Computed values

According to transition-state theory on r2SCAN+rVV10, (cyclopentadienyl)trimethoxohafnium adsorbed on a full inhibitor layer of butanethiol (bound by BuSH + OH* → C4H9S* + H2O; 3.3 per nm²) on amorphous HfO₂ film surface with an areal OH density of 6.7/nm² (cell footprint 1.19 nm²) (remark: not checked against measurements; one patch of a glass that a learned potential made; with estimated vibrations) has an activation energy for molecular desorption from the Arrhenius equation at 250 °C of 0.63 eV, a base-10 logarithm of the Arrhenius A factor for non-dissociative desorption in s⁻¹ at 250 °C of 18.3, a log10 of the molecular desorption rate constant in s⁻¹ at 150 °C of 10.8 and a log10 of the molecular desorption rate constant in s⁻¹ at 250 °C of 12.2.
At the transition-state theory on HSE06-D3(BJ)//r2SCAN+rVV10 level, the reaction [C8H18O3P]* + Ru(tmm)(CO)3 → [C8H18O3P]Ru(tmm)(CO)2* + CO (Ru(tmm)(CO)3 = tricarbonyl(trimethylenemethane)ruthenium) at a full inhibitor layer of octylphosphonic acid (bound by OctPO3H2 + OH* → PC8H18O3* + H2O; 4.1 per nm²), less one molecule per cell, on amorphous SiO₂ film surface with an areal OH density of 4.1/nm² (A = 1.45 nm², P = 10 Pa) (remark: not checked against measurements; an unconfirmed saddle; one patch of a glass that a learned potential made; the reference layer relaxed to a lower form; the separated products may be too high; the slab has a lower form; with estimated vibrations) shows a log10 of the net rate per site in s⁻¹ at 150 °C, ignoring competing reactions of -22.7, a log10 of the net rate per site in s⁻¹ at 250 °C, ignoring competing reactions of -18.7 and a log10 of the net rate per site in s⁻¹ at 350 °C, ignoring competing reactions of -16.0.
According to transition-state theory on rev-vdW-DF2//r2SCAN+rVV10, the reaction Mo(MeCp)(CO)2(NO) → Mo(MeCp)(CO)(NO)* + CO (Mo(MeCp)(CO)2(NO) = dicarbonyl(methylcyclopentadienyl)(nitrosyl)molybdenum) on amorphous Ta₂O₅ film surface with an areal OH density of 4.7/nm² (A = 1.27 nm², P = 10 Pa) (remark: this method missed its lab check on sticking probabilities; one patch of a glass that a learned potential made; other bonds change too; the slab has a lower form; with estimated vibrations) has a log10 of the net rate per site in s⁻¹ at 150 °C, ignoring competing reactions of -8.1, a log10 of the net rate per site in s⁻¹ at 250 °C, ignoring competing reactions of -7.1, a log10 of the net rate per site in s⁻¹ at 350 °C, ignoring competing reactions of -6.4 and a log10 of the net rate per site in s⁻¹ at 450 °C, ignoring competing reactions of -5.8.
At the transition-state theory on r2SCAN+rVV10 level, the reaction [C4H9S]* + AlCl3 → Cl* + [C4H9S]AlCl2* at a full inhibitor layer of butanethiol (bound by BuSH → C4H9S* + ½ H2; 6.1 per nm²), less one molecule per cell, on clean W(110) surface (A = 1.48 nm², P = 10 Pa) (remark: not checked against measurements; from a constrained structure, not a true saddle; other bonds change too; the reference layer relaxed to a lower form; the top may be a constrained point on the way into the layer; with estimated vibrations) shows a log10 of the net rate per site in s⁻¹ at 150 °C, ignoring competing reactions of -1.0, a log10 of the net rate per site in s⁻¹ at 250 °C, ignoring competing reactions of -0.8 and a log10 of the net rate per site in s⁻¹ at 350 °C, ignoring competing reactions of -0.9.
According to optB88-vdW//r2SCAN+rVV10, the reaction [C8H17O3P]H* + Hf(NMe2)4 → [C8H17O3P]Hf(NMe2)3* + HNMe2 (Hf(NMe2)4 = tetrakis(dimethylamido)hafnium) at a full inhibitor layer of octylphosphonic acid (bound by OctPO3H2 + NH2* → PC8H18O3* + NH3; 4.3 per nm²), less one molecule per cell, on a-Si₃N₄ with 4.3 NH₂/nm² and 4.3 NH/nm² (cell footprint 1.16 nm²) (remark: not checked against measurements; from a constrained structure, not a true saddle; its edge-sharing tetrahedra may be unusually reactive; one patch of a glass that a learned potential made; the reference layer relaxed to a lower form; the slab has a lower form) has a transition-state level, with the zero of energy at the separated reactants of 0.34 eV and a transition-state energy relative to the adsorbed state of 1.26 eV.
According to RPBE//r2SCAN+rVV10, the reaction HfCp(NMe2)3 → Hf(C5H5)(NMe2)2* + NMe2* (HfCp(NMe2)3 = (cyclopentadienyl)tris(dimethylamido)hafnium) on bare cubic-phase TaN(100) with a distortion (cell footprint 1.54 nm²) (remark: r2SCAN+rVV10 missed its lab check on barriers; a structure isn't fully relaxed; its electronic state is in doubt; the ideal slab's distortion is peculiar to this cell) has a transition-state level, with the zero of energy at the separated reactants of 0.77 eV.
At the transition-state theory on r2SCAN+rVV10 level, the reaction RuH(dmpd)* + H2 → RuH2* + Hdmpd on Si(100)-(2×1), with one H on each dimer atom, carrying the product of Si-H* + Ru(dmpd)2 → Si-Ru(dmpd)* + Hdmpd (with further changes of bonds) (A = 1.18 nm², P = 10 Pa) (remark: not checked against measurements; a higher saddle may lie on the way; other bonds change too; the precursor's own reaction is doubtful) shows a log10(k_rev/s⁻¹) at 250 °C of 6.1.
At the optB88-vdW//r2SCAN+rVV10 level, the reaction MoCl5 → MoCl4* + Cl* at a full inhibitor layer of aniline (bound by aniline → C6H6N* + H*; 3.6 per nm²), less one molecule per cell, on bare CoSi₂(111) slab with a Si-Co-Si top trilayer (cell footprint 1.10 nm²) (remark: not checked against measurements) shows an energy change of reaction from isolated reactants to adsorbed products of -2.75 eV.